DFT results

| crystal | space group | system | method | result |
|---|---|---|---|---|
| monoclinic Ba1 La1 Mn1 O6 Y1 | P2$_1$ | - | r2SCAN+U | cell volume per atom 13.5 Å³ per atom |
| orthorhombic Ge1 Ni5 Ti1 | Immm | - | DFT (r2SCAN) | ΔH$_f$ -0.36 eV per atom |
| Mg2MoSe3 | P1 | - | r2SCAN+rVV10 | cell volume per atom 20.4 Å³ per atom |
| chalcopyrite CuBSe$_2$ | I-42d | - | DFT (r2SCAN) | net magnetization 0.00 Bohr magnetons per atom |
| Mg3NiAlMo6N12 | P312 | (0001) surface | DFT (r2SCAN) | surface formation energy 2.13 J m-2 |
| trigonal Cu3 Ni2 | P-3m1 | - | DFT (r2SCAN) | incompressibility 188 GPa |
| monoclinic Ba1 La1 Nb1 O5 | P2$_1$/c | - | DFT (r2SCAN) | density 6.12 g/cm³; energy relative to the most stable decomposition products 0 meV per atom; cohesive energy 6.70 eV per atom |
| monoclinic Co1 Mn1 O5 Y1 | C2/c | - | r2SCAN+U | net magnetization 0.12 Bohr magnetons per atom |
| tetragonal Pd2 Rh1 | P4/nmm | - | DFT (r2SCAN) | ΔH$_f$ 0.01 eV per atom |
| Sn2OS3 | P-1 | - | r2SCAN+rVV10 | net magnetization 0.00 Bohr magnetons per atom |
| hexagonal As1 Ca3 F5 Mn1 | P6$_3$mc | - | r2SCAN+U | density 3.57 g/cm³; energy relative to the most stable decomposition products 83 meV per atom |
| orthorhombic Hf3 N5 Y1 | Cmcm | - | DFT (r2SCAN) | ΔH$_f$ -1.96 eV per atom |
| (10-11)-oriented hexagonal Hg2 Y1 surface | P6/mmm | - | DFT (r2SCAN) | E$_{vac}$ − E$_F$ 3.69 eV |
| rhombohedral Cr2 Lu1 Mo5 O12 | R3 | - | r2SCAN+U | cell volume per atom 11.6 Å³ per atom |
| ScTi7Fe8 | Pm-3m | double counting: fixed, bands: r2scan, kelvin: 600 | r2SCAN+DMFT at 600 K with a fixed double counting, paramagnetic | DMFT-calculated electronic gap of the paramagnet 0.0 eV; ratio of the DMFT effective mass to the band mass 1.16; γ per formula unit (DMFT) 10.2 mJ/(mol K²); largest long-lived local moment along one axis in paramagnetic DMFT 0.05 μB; max. local √⟨m_z²⟩ (DMFT) 1.58 μB |
| orthorhombic potassium cyanide (KCN) | Pmmn | (010) slab | DFT (r2SCAN) | valence band maximum below the vacuum level 6.54 eV |